Ta7Fe6 (space group R-3m), ferromagnetic order by PBE -> computed band gap 0.0 eV